[r²SCAN] BiMnSiO5 (C2/c): atomic volume = 11.9 A^3/atom
[GGA-PBEsol] Fe7Nb3Zr2 (P-3m1), (20-21) slab: specific surface energy = 2.74 J m-2
[r2SCAN+U] IrMnO4 (Cmmm): mass density = 8.42 g/cc, total DOS at the Fermi energy = 0.209 per eV per atom
[r2SCAN+rVV10] Si2O6S (C2/m): atomic volume = 13.3 A^3/atom